At the ωB97M-V//r²SCAN+rVV10 level, the reaction O-H* + HfCl4 → O-HfCl3* + HCl at a full inhibitor layer of (dimethylamino)trimethylsilane (bound by SiMe3(NMe2) + H* → SiC3H9* + C2H7N; 2.7 per nm²) on amorphous MoO₃ with 4.1 OH/nm² (model of the native oxide on Mo) (1.46 nm² periodic slab model) (remark: not checked against measurements; a surface atom is drawn up, over an unknown barrier; one patch of a glass that a learned potential made) shows an energy of the separated products relative to the separated reactants of 0.05 eV.
According to rev-vdW-DF2, the adsorption system AlH(N(CH₃)₃) on ruthenium (0001) has a Bader charge on the adsorbate (net) of 1.33 e, a work function change upon adsorption at one adsorbate per 1.02 nm² of -2.25 eV and a harmonic ν_max of the adsorbate of 3042 cm-1.
According to LAK + defect scattering theory, interstitial N in Mo3Si (Pm-3n) (remark: not checked against measurements) has a residual resistivity per atomic percent in the dilute limit of 15.6 μΩ cm per at.%.
According to r2SCAN, an In atom (with a share of the trapped electrons; neighbours O at 2.07, 2.17, 2.25 and 2.40 Å; nearest metal In at 2.92 Å; 3.01 Å from the defect) at interstitial H (charge -1; as a hydroxyl; nearest metals In at 2.5 Å, In at 2.7 Å, Zn at 2.7 Å, In at 2.7 Å and In at 2.9 Å) in amorphous InGaZnO4 of low density (5.53 g/cm³) (remark: such values missed their lab check, which had only other elements; a learned potential made the glass; metals trap two of the electrons, and in HSE06 such forms are almost never as stable as charge +1; includes a lasting rearrangement of the glass) has a C_Q (e²qQ/h) of ¹¹⁵In of -183 MHz and a quadrupolar asymmetry parameter ηQ of 0.79.
At the PBEsol level, HfO₂ with the tetragonal P42/nmc structure (film constrained in plane to the (001) net of the polar phase, biaxially strained by -3%, in its own energetically favored orientation) (remark: the same calculation in r2SCAN+rVV10 missed its lab check) shows a relative energy (polar Pca2_1 film = 0) of 41.0 meV per formula unit.
According to RPBE//rev-vdW-DF2, the elementary step cyclo[CH(SiI₃)CHCHCHCH]* → cyclo[CH(SiI₂)CHCHCHCH]* + I* over Si-terminated MoSi₂(112) (tetragonal phase) (remark: the barrier may be too low, as DFT didn't follow the whole path) has an Ea from the adsorbed reactant of 0.53 eV and a transition-state energy referenced to the vapour-phase reactant of -0.03 eV.
According to PBEsol, the 4-formula-unit SrTiO₃ perovskite supercell with 1 Ba substituted for Sr ((001) film clamped to the lattice of SrRuO3, space group Pm, pseudocubic axes a ≤ b) (remark: the same calculation in r2SCAN+rVV10 missed its lab check; for one orientation of the dopants; the cell is polar, so this may be a frozen ferroelectric's response; r2SCAN+rVV10 missed a lab check of how strain shifts anatase's soft mode; omits the quantum motion that keeps real SrTiO3 non-polar) has a soft-mode frequency along the a axis of 34 cm-1, a frequency of the soft mode polarized along b of 34 cm-1, a soft-mode frequency (E ∥ c) of 62 cm-1, a relative weight of the soft mode in the phonon part of the permittivity (E ∥ a) of 0.19, a proportion of the ionic dielectric response along b arising from the soft phonon of 0.19 and a Δε_soft/ε_ion along c of 0.13.
At the rev-vdW-DF2 level, the band of the symmetric C-H stretch of CH3 bonded to Si (3 modes per cell) at the reacting site after the step O-H* + SiMe3(OEt) → O-SiMe3* + EtOH on a-SiO₂ terminated by OH at an areal density of 4.1 nm⁻² (slab model with a cell area of 1.5 nm²) (remark: not checked against measurements; one small patch, and a learned potential made the glass; the product may have lower forms) shows a surface-normal component of the infrared intensity per cell of 2.9 km/mol.
At the r²SCAN+rVV10 level, CH₃F on hydroxylated anatase TiO₂(001) with 4.7 terminal OH per nm² (adsorbed as the whole molecule, 0.78 per square nanometre) (remark: the real surface's reconstruction is left out) shows a min. d(H···F), H-bond with surface O-H as the donor of 1.72 Å, a largest change in carbon-fluorine bond length on adsorption of 0.026 Å and a largest change in carbon-hydrogen bond length on adsorption of -0.004 Å.
According to r²SCAN+rVV10, a surface F atom (bonded to Si of the adsorbate; 2.2 Å above the adsorbate-free surface's top heavy atom) beside reacted SiH2 (turned into FH2Si (with F from the slab, on Al)) on (0001) face of alpha-phase Al₂O₃, fluorinated to 15.3 bridging F per nm² (adsorbed at an areal density of 0.73/nm²) (remark: other products may be lower) has an interatomic distance of the F-Si bond (substrate to adsorbate) of 1.61 Å.
At the r2SCAN level, WSi₂ (I4/mmm) (C11b crystal, stretched equibiaxially in the (110) plane, thickness unconstrained) shows a ρv² of the softest acoustic branch as q → 0 (ε_biaxial = 8%) of 107.1 GPa.
According to r²SCAN+rVV10//rev-vdW-DF2, CuO(Me-amd)* on Cu(111) (Me-amd: N,N'-dimethylacetamidinate) (remark: the same calculation in rev-vdW-DF2 missed its lab check) has a formation energy relative to Cu(s), CH₄(g), NH₃(g), H₂O(g) and H₂(g) of 4.80 eV.
According to binary-encounter-Bethe (BEB) theory on Hartree-Fock orbitals with an ωB97M-V threshold, gaseous Mo(OH)2 (name: dihydroxomolybdenum) (remark: not checked against measurements; Hartree-Fock's electronic state may differ from DFT's) has a total electron impact ionisation cross-section at 8 eV of 0.0212 Å², a total electron impact ionisation cross-section at 10 eV of 0.274 Å², a total electron impact ionisation cross-section at 12 eV of 0.648 Å², a total electron impact ionisation cross-section at 15 eV of 1.53 Å², a total electron impact ionisation cross-section at 20 eV of 3.29 Å² and a total electron impact ionisation cross-section at 30 eV of 5.76 Å².
According to r2SCAN, O in an interstitial position in wurtzite GaN (P6₃mc) (charge state 0) has a Bader charge on a single N atom at 1.5 Å from the defect centre of -0.96 e, a Bader charge on a single Ga atom at 1.8 Å from the defect centre of 1.68 e, a Bader charge on a single Ga atom at 1.9 Å from the defect centre of 1.71 e, a Bader charge on a single N atom at 2.4 Å from the defect centre of -1.60 e, a mean Bader charge on 2 Ga atoms at 2.7 Å from the defect centre of 1.62 e and a mean Bader charge on 2 N atoms at 2.8 Å from the defect centre of -1.60 e.
According to rev-vdW-DF2//r²SCAN+rVV10, the reaction MoO2Br* + H2 → MoHOBr(OH)* on amorphous Si₃N₄ slab with NH₂ and NH densities of 4.3 and 4.3 nm⁻² bearing the N-MoO₂Br* species left when MoO₂Br₂ reacts with N-H* and gives off HBr (1.16 nm² periodic slab model) (remark: not checked against measurements; its edge-sharing tetrahedra may be unusually reactive; one patch of a glass that a learned potential made; the precursor's own reaction is doubtful; the slab has a lower form) has a ΔE_rxn (separated reactants → adsorbed products) of 0.67 eV.
According to HSE06 (partly with r²SCAN force constants) + T-matrix and Boltzmann transport, H in an interstitial position in 4H-SiC (polytype 4H, defect charge +1, excl. free-carrier scattering, directional avg.) (remark: the same calculation in r2SCAN missed its lab check on dopants that give free carriers; the defect's scattering is probably a little low; rough, as an atom is too loosely held to be harmonic) has a lattice thermal conductivity at 300 K for a defect concentration of 1 × 10¹⁷ cm⁻³ of 469 W/mK, a κL at 300 K with 1 × 10¹⁸ defects/cm³ of 451 W/mK, a lattice thermal conductivity at 300 K for a defect concentration of 1 × 10¹⁹ cm⁻³ of 379 W/mK, a lattice thermal conductivity (LTC) with 1 × 10^20 defects/cm^3 at T = 300 K of 241 W/mK and a lattice thermal conductivity κL (300 K, 1e21 defects/cm³) of 103 W/mK.